| crystal | symmetry | case | method | remark | result |
|---|---|---|---|---|---|
| NbAuAl2 | P4/mmm | - | hybrid DFT (HSE06) | without LO-TO splitting | ω_max(Γ) 297 cm-1 |
| CuAgCd2Ga2Se6 | P1, #1 | - | hybrid DFT (HSE06) | - | formation energy referenced to the Cm phases of AgCdGaSe3 and CuCdGaSe3 4.902 meV per atom |
| Ta3MoN4 | P-6m2 | - | DFT (r2SCAN) | - | average volume per atom 10.6 Å3/atom |
| Ti2Sn | P-62m | - | optPBE-vdW | - | formation energy per atom -0.15 eV atom⁻¹ |
| Zr2Nb2AlGa | Cmcm | - | hybrid DFT (HSE06) | - | electronic density of states near the Fermi level (within about 0.4 eV) 0.651 states/eV per atom; ω_max(Γ) of the simulation cell 337.0 cm-1 |
| Au2Cu2SnSb | I4mm, #107 | - | DFT (r2SCAN) | - | average volume per atom 18.4 Å3/atom |
| B3PSb2 | P3m1, #156 | - | DFT (r2SCAN) | without LO-TO splitting | ω_max(Γ) 750 cm-1 |
| Li2RaGeSe4 | I-42m, #121 | - | DFT (PBEsol) | - | average volume per atom 25.9 Å3/atom |
| Ca3MgC4N8 | R-3m | - | DFT (r2SCAN) | - | formation energy per atom -0.99 eV atom⁻¹ |
| K3Ta2BiO9 | P-3m1 | +2.25% biaxial strain in the (0001) plane, other dimensions held | DFT (r2SCAN) | - | softest optical mode frequency at q = 0 (negative if unstable) 85.49 cm-1 |
| MgPSe3 | R-3, #148 | - | r2SCAN+D3(BJ) | - | formation energy per atom -0.74 eV atom⁻¹ |
| BaMg2H6 | P4/mmm, #123 | - | DFT (PBEsol) | - | formation energy per atom -0.35 eV atom⁻¹ |